{"compound": "NbXe8I7F56(100) surface", "space_group": "I4, tetragonal", "method": "r²SCAN+rVV10", "surface formation energy [J/m^2]": 0.20}
{"compound": "In3AgSb2Te2(111) surface", "space_group": "Cmm2, orthorhombic", "method": "r²SCAN+rVV10", "surface formation energy [J/m^2]": 0.48}
{"compound": "Sn4Ag4Ce3(121) surface", "space_group": "Immm, orthorhombic", "method": "r²SCAN", "surface formation energy [J/m^2]": 0.90}
{"compound": "GaBe2Hf2(201) surface", "space_group": "P4/mbm, tetragonal", "method": "r²SCAN", "surface formation energy [J/m^2]": 2.21}